Computed values

tetragonal (P42/nmc) ZrO2 with Sr on 6.25% of the cation sites and Ta on 12.5% of the cation sites, stress-free, one quasi-random Zr26Ta4Sr2O64 cell; HSE06 on r²SCAN+rVV10 geometries (remark: not checked against measurements; the tetragonal cell is distorted, and is tetragonal only on average); ΔE_HOMO relative to the polar Pca2_1 phase, aligned at the anions: -0.03 eV; conduction band minimum relative to that of the polar Pca21 phase (aligned at the anions): 0.21 eV